Calculations on the band of the symmetric Si-C stretch of CH3 bonded to Si (mixed with the symmetric Si-O stretch of O bonded to two Si; 4 modes per cell) on (101)-oriented α-cristobalite SiO₂ with 2.4 O–TMS and 2.4 OH surface groups per 100 Å² (1.6 nm² supercell) with r2SCAN+rVV10 (remark: such values missed their lab check in r2SCAN+rVV10; one of several forms of this termination; less sure, as it couples to atoms that were held) yield an intensity-weighted centroid of the harmonic frequencies of 603 1/cm and a harmonic freq. (deuterated, H → D) of 547 1/cm.